Computed values

CdZn2Se2Te [P3m1]; PBE; θD^el: 217.1 K
TiTaGe2 [R-3m]; PBEsol; θD^el: 312.3 K